Q: What does r2SCAN meta-GGA give for Pt31MoS32 (space group Imm2)?
A: The highest magnetic moment on any atom is 2.34 μ_B, the μ_0M is 0.00 T and the lowest energy among non-FM spin configurations, referenced to FM is -1 meV per magnetic atom.

Task: estimate the r²SCAN+rVV10 result for ordered ZnTe0.25Se0.75 (space group Pmm2).
Answer: calculated E_g 1.50 eV